We ran AM05 on hexagonal ZnTe (P6_422) and found that its hole conductivity effective mass (directional harmonic mean) is 0.102 m_e. When ZnTe (phase not stated) is measured, the hole mass is 0.6 m_e (directional geometric average mass).
We ran LDA on tetragonal AgCo (P4/nmm) (on the lattice of CoPt) and found that its electronic DOS in a window of about ±0.2 eV centered on the Fermi energy is 0.738 states/eV per atom, its mean Fermi velocity ⟨v_F⟩ is 3.515 10⁵ m/s, its DOS spin polarization near E_F is -47.80 %, its largest atomic spin magnetic moment is 1.519 μB, its magneto-crystalline anisotropy energy per atom (positive values indicate an easy axis) is -0.108 meV atom⁻¹ and its K_MCA (> 0 for an easy axis) is -1.371 MJ/m³.
When tetragonal ordered Zn0.25Cd0.5Hg0.25S (I-42m) is calculated with PET-OMat-S (machine-learned potential), the bulk modulus is 56 GPa.
We ran r2SCAN+D3(BJ) on monoclinic MgSr2Cl6 (C2/m) and found that its effective mass of electrons is 0.50 m_e.